Calculated properties

Crystal & Space group & Method & Remark & Result \\
\hline
ordered SnSe$_{1.25}$S$_{0.75}$ & Cm, #8 & MACE-MPA-0 (machine-learned potential) & - & G$_{H}$ 20.65 GPa; aggregate Young's modulus Y (VRH) 51.59 GPa; Γ-point frequency of the computational cell's topmost phonon branch 268.3 cm-1; energy relative to the composition-weighted average of SnS$_{2}$ and SnSe$_{2}$ in their Fd$\bar{3}$m forms 4.188 meV per atom; polycrystalline Poisson's ratio ν (Hill average) 0.249; speed of sound (longitudinal, polycrystalline) 3.494 km/s \\
CaSi2Al2 & P4/nmm & PET-OMat-S (machine-learned potential) & - & G$_{H}$ 9.59 GPa; aggregate Young's modulus Y (VRH) 27.46 GPa; C11 69.63 GPa; C12 65.38 GPa; C13 56.48 GPa; C33 107.7 GPa \\
TaRhAu2 & P4/mmm & PET-OMAD-S (machine-learned potential) & doubtful: it relaxed to a cell whose proportions differ from the given one's by over 8% & G$_{H}$ 31.00 GPa; aggregate Young's modulus Y (VRH) 88.82 GPa; C11 252.9 GPa; C12 211.8 GPa; C13 205.3 GPa; C33 231.3 GPa \\
B$_{2}$Al$_{2}$NAsP$_{2}$ & C2, #5 & PET-OMat-S (machine-learned potential) & - & G$_{H}$ 78.24 GPa; aggregate Young's modulus Y (VRH) 195.1 GPa; Γ-point frequency of the computational cell's topmost phonon branch 792.8 cm-1; energy relative to the composition-weighted average of B$_{2}$Al$_{2}$NP$_{3}$ and B$_{2}$Al$_{2}$NAs$_{3}$ in their C2 forms -13.64 meV per atom; polycrystalline Poisson's ratio ν (Hill average) 0.247; speed of sound (longitudinal, polycrystalline) 8.300 km/s \\